First-principles data

| Compound | Case | Functional | Remark | Forward barrier from the adsorbed state [eV] | Barrier height measured from the separated reactants [eV] | Transition-state energy relative to the adsorbed products [eV] |
|---|---|---|---|---|---|---|
| α-cristobalite SiO2(101) with 4.9 single silanols per nm² | reaction O-Si(NCO)3* + H2O → O-Si(NCO)2(OH)* + HNCO (co-reactant's ligand exchange; following O-H* + Si(NCO)4 → O-Si(NCO)3* + HNCO; the grafted Si is bonded to one O of the surface), 1.63 nm² cell | r2SCAN+rVV10 | this method missed its lab check on barriers | 0.97 | 0.21 | 1.01 |